Simulation summary

crystal	space group	system	theory	remark	result
reaction CH3CH2CH2CH3* → CH3CH2CH2CH2* + H* on Si-terminated ZrSi2(021) (axes c < a < b)	-	-	optB88-vdW//rev-vdW-DF2	not checked against measurements	reaction energy (each species adsorbed separately) -0.69 eV
beta-silicon nitride	-	Ti-for-Si substitution (Ti_Si), uncharged defects, mean over crystal directions	PBEsol (partly with r2SCAN force constants) + T-matrix and Boltzmann transport	the same calculation in r2SCAN missed its lab check; this method makes the pure crystal's conductivity far too high	lattice thermal conductivity at 300 K (1e17 defects/cm³) 163 W/(m K); lattice thermal conductivity at 300 K (1e18 defects/cm³) 161 W/(m K); lattice thermal conductivity at 300 K (1e19 defects/cm³) 144 W/(m K); lattice thermal conductivity at 300 K (1e20 defects/cm³) 88.3 W/(m K); lattice thermal conductivity at 300 K (1e21 defects/cm³) 35.5 W/(m K)
Cl-doped Σ7(111) twist grain boundary in fcc Cu	-	Cu-site substitution at the site of greatest compression, GB area per solute 1.16 nm²	r²SCAN	this method missed its lab check	segregation energy from a substitutional site in bulk Cu (negative if bound) 0.00 eV
HfO2/SiO2 on Si(001)	-	O atom (bonded to 1 Si at 1.71 Å and 3 Hf at 2.27 to 2.33 Å; 2.0 Å into the amorphous HfO2 from the SiO2/HfO2 interface nearest the channel's upper face) in a stack	PBEsol ΔSCF on HSE06 geometries	atoms' shifts narrowly missed their lab check; one small model of the interface; a final state kept from drawing electrons into an empty level; includes this model's interface dipole	core-level O 1s binding-energy shift (relative to the mean line inside the amorphous SiO2 on the channel's upper face) -0.27 eV; initial-state part of the O 1s shift (relative to the mean line inside the amorphous SiO2 on the channel's upper face) 0.60 eV; final-state (screening) part of the O 1s shift (relative to the mean line inside the amorphous SiO2 on the channel's upper face) -0.87 eV
monoclinic hafnium dioxide	P2₁/c	Ru-for-Hf substitution (Ru_Hf), total magnetic moment 3 μB for q = +1 and 2 μB for q = 0	DD-r2SCAN	the host also self-traps holes; such barriers missed their lab check, and real ones can be far lower	classical capture barrier from the configuration-coordinate curves (hole capture at charge 0) 0.70 eV; Marcus capture barrier (hole capture at charge 0) 0.56 eV
otherwise clean GaN(10-10)	-	reaction CH3* + H* → CH4(g) (recombinative desorption) at two bonded surface atoms (Al-CH3 and N-H), 1.32 nm² cell	transition-state theory on HSE06-D3(BJ)//r2SCAN+rVV10	r2SCAN+rVV10 missed its lab check on barriers	log10 of the rate constant of crossing the barrier in s⁻¹ (700 °C) 3.3; log10 of the rate constant of crossing the barrier in s⁻¹ (900 °C) 5.0; log10 of the rate constant of crossing the barrier in s⁻¹ (1100 °C) 6.2
orthorhombic titanium disilicide (TiSi₂)	Fddd	P substituting for Ti in an off-center position, a < b < c	RPBE + defect scattering theory	not checked against measurements	residual resistivity in the dilute limit (averaged over directions) 29.8 μΩ cm per at.%
ferroelectric lithium tantalate	R3c	La-for-Ta substitution (La_Ta)	r2SCAN with HSE06 band edges + a polaron self-interaction correction	less sure for a partly filled d or f shell; the host's gap is unsure	transition level above valence band (+2/-1) 1.35 eV; transition level below conduction band (+2/-1) 4.08 eV; transition level above valence band (-1/-2) 1.54 eV; transition level below conduction band (-1/-2) 3.90 eV
interstitial H in amorphous In-Ga-Zn oxide (In:Ga:Zn = 1:1:4)	-	charge -1, as a hydroxyl whose O is bonded to Ga at 1.91 Å, Zn at 2.06 Å, Zn at 2.46 Å, with the next O 1.82 Å from H	r²SCAN	a learned potential made the glass; this method's wavenumbers just missed their lab check	harmonic O-H stretch wavenumber 3365 cm-1; O-H bond length 0.983 Å; Bader charge of H 0.61 e
gas-phase dissociative ionization e⁻ + InH2(OSiMe3) → InH2 + OSiMe3⁺ (rearranged) + 2 e⁻	-	-	r2SCAN-D4//ωB97X-D3(BJ)	not checked against measurements	thermochemical threshold energy at 0 K 10.05 eV
clean tungsten (110) surface	-	reaction [I]* + HfCl4 → Cl* + [I]HfCl3 at a full inhibitor layer of iodoethane (bound by EtI → C2H4* + I* + ½ H2; 2.7 per nm²), supercell area of 1.48 nm²	rev-vdW-DF2//r2SCAN+rVV10	not checked against measurements	reaction energy (from the separated reactants to the separated products) 0.87 eV
monoclinic ordered Hf₀.₅Zr₀.₅O₂	Pc	complex formed by H at an interstitial site and a F-for-O substitution (Hᵢ–F_O), polar orthorhombic phase, Hf and Zr in alternate (001) planes, charge -1, spin 1/2, on the O site with 1 Hf and 2 Zr at a mean 2.11 Å, about C1 symmetry, nucleus: Zr with 1 H at 2.04 Å, 6 O at 2.06 to 2.55 Å and 1 F at 2.50 Å, 3.51 Å from the atom with the most spin	PBEsol on HSE06 geometries	hardly checked against measurements for such a metal; this charge is never the stable one; the orbital term is left out, and may be large; the isotropic part lacks core polarization	axial ⁹¹Zr hyperfine coupling b (A∥ = a + 2b) -8.49 MHz
gas-phase reaction CH3CH2CHCH2 → CH2CHCH2 + CH3	-	-	CCSD(T)//PBE0-D3(BJ)	the program warned about an electronic state	reaction enthalpy at 298 K 312.8 kJ/mol
amorphous TiO₂ surface with an OH density of 4.1 nm⁻²	-	reaction O-H* + MoCl5 → O-MoCl4* + HCl at a full inhibitor layer of butylphosphonic acid (bound by BuPO3H2 + OH* → PC4H10O3* + H2O; 3.4 per nm²), less one molecule per cell,, cell footprint 1.46 nm², gas pressure set to 10 Pa	transition-state theory on HSE06-D3(BJ)//r2SCAN+rVV10	not checked against measurements; from a constrained structure, not a true saddle; one patch of a glass that a learned potential made; the reference layer relaxed to a lower form; with estimated vibrations	log10 of the rate constant of the reaction from the adsorbed state in s⁻¹ (400 °C) -0.5
amorphous InGaZnO4 of low density (4.75 g/cm³)	-	O atom (bonded to 2 In and 1 Ga at 1.83 to 2.13 Å), defect-free, quenched sample 1	HSE06 on r2SCAN geometries	such values missed their lab check; a learned potential made the glass	quadrupole coupling C_Q of ¹⁷O 6.17 MHz
TiCl4 adsorbed on bare cubic TaN(100), distorted	-	coverage 0.65 per nm², intact	r2SCAN+rVV10	this method missed its lab check; the thin slab distorts; the surface is metastable, as it has a lower form	adsorption energy (negative if bound) -5.31 eV